Calculated properties

We ran PET-OMAD-S (machine-learned potential) on Hg3Pb3SeTe5 [No. 8] and found that its energy of formation is -0.17 eV per atom.
We ran TM on PbFe2SrBa2O9 [No. 164] (remark: doubtful: it includes the strain energy of another functional's geometry) and found that its energy of formation is -1.99 eV per atom.
When RuGdO4 [No. 14] is calculated with DFT-PBEsol (remark: not the ground state), the energy of formation is -2.08 eV per atom.
When Ag8As [No. 139] is calculated with DFT-PBEsol, the energy of formation is 0.04 eV per atom.
When Na5HCl3F [No. 8] is calculated with DFT-PBEsol, the energy of formation is -1.65 eV per atom.
When Zn6S2Te3Se [No. 1] is calculated with PET-MAD-S 1.6 (machine-learned potential), the energy of formation is -0.75 eV per atom.
When TiRb2Cl4Br2 [No. 139] is calculated with PET-OMat-S (machine-learned potential), the energy of formation is -1.88 eV per atom.
We ran BLYP+D3 on Ba2SrCl6 [P-62m] (remark: doubtful: it includes the strain energy of another functional's geometry) and found that its energy of formation is -3.14 eV per atom.
When ordered Mg0.25Cd0.5Zn0.25O [No. 65] is calculated with MACE-MPA-0 (machine-learned potential), the energy of formation is -1.54 eV per atom.
When MoZrO5 [No. 15] is calculated with DFT-PBEsol, the energy of formation is -2.55 eV per atom.
We ran optB88-vdW on AlCuCa [No. 139] (remark: doubtful: it includes the strain energy of another functional's geometry) and found that its energy of formation is -0.33 eV per atom.
We ran DFT-PBEsol on In6Ti5Hf [No. 71] and found that its energy of formation is -0.22 eV per atom.